Computed values

C12H10Cl2HgN2O4 in P-1 by r²SCAN+rVV10 → hydrostatic pressure coefficient of the energy gap -159 meV/GPa, calculated volume deformation potential of the band gap a_V 2.34 eV, calculated dE_g^dir/d ln V 2.59 eV, K 14.7 GPa
rhombohedral BaZnF₆ in R3̄m, no. 166 by r2SCAN → hydrostatic pressure coefficient of the energy gap -8.6 meV/GPa, calculated volume deformation potential of the band gap a_V 0.47 eV, calculated dE_g^dir/d ln V 0.33 eV, volume scaling exponent of the magnetic moment 0.20, K 55.1 GPa
Al2CO in Pna21 by r2SCAN → hydrostatic pressure coefficient of the energy gap 39.3 meV/GPa, calculated volume deformation potential of the band gap a_V -6.48 eV, calculated dE_g^dir/d ln V -7.24 eV, K 165 GPa
Cs3BiO3 in P213 by r²SCAN+rVV10 → hydrostatic pressure coefficient of the energy gap 74.8 meV/GPa, calculated volume deformation potential of the band gap a_V -1.59 eV, calculated dE_g^dir/d ln V -1.48 eV, K 21.2 GPa
tetragonal ZnRuSbO₆ in P4₂nm, no. 102 by r2SCAN → hydrostatic pressure coefficient of the energy gap -5.4 meV/GPa, calculated volume deformation potential of the band gap a_V 1.07 eV, calculated dE_g^dir/d ln V 1.07 eV, volume scaling exponent of the magnetic moment 0.24, K 197 GPa
tetragonal RhRuTaO₆ in P4₂nm, no. 102 by r2SCAN → hydrostatic pressure coefficient of the energy gap -5.9 meV/GPa, calculated volume deformation potential of the band gap a_V 1.51 eV, calculated dE_g^dir/d ln V 1.28 eV, volume scaling exponent of the magnetic moment 0.50, K 258 GPa
rhombohedral Sc₆TeO₁₂ in R3̄, no. 148 by r2SCAN → hydrostatic pressure coefficient of the energy gap 30.9 meV/GPa, calculated volume deformation potential of the band gap a_V -5.51 eV, calculated dE_g^dir/d ln V -5.52 eV, K 178 GPa
monoclinic Eu(BF₄)₂ in C2/m, no. 12 by r2SCAN → hydrostatic pressure coefficient of the energy gap -13.0 meV/GPa, calculated volume deformation potential of the band gap a_V 0.63 eV, calculated dE_g^dir/d ln V 0.53 eV, volume scaling exponent of the magnetic moment 0.00, K 48.9 GPa
monoclinic PdSnS₃ in C2/m, no. 12 by r²SCAN+rVV10 → hydrostatic pressure coefficient of the energy gap -94.5 meV/GPa, calculated volume deformation potential of the band gap a_V 2.26 eV, calculated dE_g^dir/d ln V 1.60 eV, K 23.9 GPa
triclinic C₁₆H₁₄O₁₀ in P1̄, no. 2 by r²SCAN+rVV10 → hydrostatic pressure coefficient of the energy gap -118 meV/GPa, calculated volume deformation potential of the band gap a_V 1.89 eV, calculated dE_g^dir/d ln V 2.16 eV, K 16.0 GPa
tetragonal ordered CuGa₀.₅Al₀.₅Se₂ in I4̄, no. 82 by r2SCAN → hydrostatic pressure coefficient of the energy gap 68.5 meV/GPa, calculated volume deformation potential of the band gap a_V -4.86 eV, calculated dE_g^dir/d ln V -4.86 eV, K 71.0 GPa
monoclinic Na₂SrMnV₂O₈ in P2₁/c, no. 14 by r²SCAN+U → hydrostatic pressure coefficient of the energy gap -78.0 meV/GPa, calculated volume deformation potential of the band gap a_V 5.57 eV, calculated dE_g^dir/d ln V 5.47 eV, volume scaling exponent of the magnetic moment -0.03, K 71.4 GPa
orthorhombic NaMoO(P₂O₇) in P2₁2₁2₁, no. 19 by r²SCAN+U → hydrostatic pressure coefficient of the energy gap 27.1 meV/GPa, calculated volume deformation potential of the band gap a_V -0.74 eV, calculated dE_g^dir/d ln V -0.70 eV, volume scaling exponent of the magnetic moment -0.04, K 27.4 GPa
trigonal promethium oxide (Pm₂O₃) in P3̄m1, no. 164 by r2SCAN (remark: 4f levels left out) → hydrostatic pressure coefficient of the energy gap 12.1 meV/GPa, calculated volume deformation potential of the band gap a_V -1.63 eV, calculated dE_g^dir/d ln V -0.05 eV, K 134 GPa
triclinic TiNbSbO₆ in P1̄, no. 2 by r2SCAN → hydrostatic pressure coefficient of the energy gap 14.9 meV/GPa, calculated volume deformation potential of the band gap a_V -1.63 eV, calculated dE_g^dir/d ln V -1.63 eV, K 109 GPa
columbite-type nickel metavanadate by r²SCAN+U → hydrostatic pressure coefficient of the energy gap -16.7 meV/GPa, calculated volume deformation potential of the band gap a_V 2.82 eV, volume scaling exponent of the magnetic moment -0.09, K 168 GPa